DFT results

1. Sn2Ge2SeS2Te (Pm, no. 6): DFT-LDA (remark: doubtful: it includes the strain energy of another functional's geometry) enthalpy of mixing ΔH_mix from the Pm end members Sn2Ge2Se3Te and Sn2Ge2S3Te 9.818 meV per atom
2. Sn2Ge2Se2STe (Pm, no. 6): B3PW91 (remark: doubtful: it includes the strain energy of another functional's geometry) enthalpy of mixing ΔH_mix from the Pm end members Sn2Ge2Se3Te and Sn2Ge2S3Te 5.608 meV per atom